Sc2ZrO5 in C2/c; r2SCAN, of the electrons alone, at long wavelengths; birefringence δ 0.112; index of refraction 2.087
Ga3O3N in R-3m, (01-12) surface; r²SCAN; ionisation energy 5.94 eV
Nb5Pb2Te2 in Cmmm; r2SCAN+rVV10; shear modulus G 32 GPa; elastic modulus (E) 81 GPa
Cd3TeSeS(11-20) in P3m1; r2SCAN+rVV10; ionisation energy 5.73 eV
GdLu7Mo12O48 in P1; HSE06; theoretical band gap 4.56 eV
HfTaB4 in P6/mmm, H interstitial defect (H_i); r²SCAN; binding energy of an extra hydrogen atom to the host lattice -2.20 eV; volume occupied by a single inserted H atom 2.7 Å^3; net cell magnetic moment change ΔM for one added H atom 0.00 Bohr magnetons
Ba2Mg2Bi3 in C2/m; RPBE; DFT (RPBE) adsorption energy for C* 4.65 eV
Rb2CaF4 in I4/mmm; TDDFT on the F centre (PBE0, in an embedded cluster); TDDFT mean energy of the F-centre absorption band 3.00 eV; TDDFT transition energy of the lowest F-center sub-band 2.75 eV; F-centre absorption band splitting by time-dependent density functional theory 0.75 eV
Mn3V2O8 in P4_332; r2SCAN+U; crystal density 4.24 g/cm³; ΔE vs. competing phases 7 meV/atom
PrAlO3 in Pbcm; r²SCAN (remark: 4f levels left out); theoretical band gap 4.00 eV
CaCuI(0001) in P-3m1; r²SCAN; surface energy per unit area 0.03 J m⁻²
MgCd3Te4 in I-42m, (102) surface; the study of adsorption in HSE06 (starting from r2SCAN's structures); HSE06 adsorption energy of O 1.57 eV; HSE06 adsorption energy of S 0.55 eV; E_ads(O) − E_ads(S) (HSE06) 1.01 eV
Hf2BBi2 in R-3m; r²SCAN; crystal density 10.62 g/cm³; energy of cohesion 5.15 eV per atom; DOS at the Fermi level 0.272 per eV per atom
Bi10As14O35 in P1; r²SCAN; cell volume per atom 16.1 A^3/atom
Ag2CdGeSe4 in I-4; r2SCAN+rVV10; cell volume per atom 26.0 A^3/atom
AcInO3 in Pnma; HSE06; theoretical Eg^dir 3.97 eV; theoretical electronic band gap Eg with SOC included 3.97 eV; crystal density 8.85 g/cm³; ΔE vs. competing phases -42 meV/atom
Y2BeB2O7 in P-421m, (201) surface; r²SCAN; surface energy per unit area 1.23 J m⁻²
BaPa2Re2N8 in Pmma; r2SCAN+rVV10 (remark: the magnetic order is undecided); magnetization M 0.00 Bohr magnetons per atom
SrMgSbF(103) in P4/nmm; r²SCAN; surface energy per unit area 0.60 J m⁻²
Na2SnS3 in C2/m; r2SCAN+rVV10; formation energy per atom -1.06 eV per atom
LiAlTe2 in I-42d, neutral Li vacancy, Li-rich; r2SCAN+rVV10; energy of formation 2.95 eV
Cu3Mg3HgSbO8 in R-3m; r2SCAN+rVV10; K0 131 GPa
Zr10C9 in C2/c, (42-3) surface; r²SCAN; E_vac − EF 3.56 eV
La4Ni17Ru3 in P-62m; r²SCAN; cell volume per atom 14.6 A^3/atom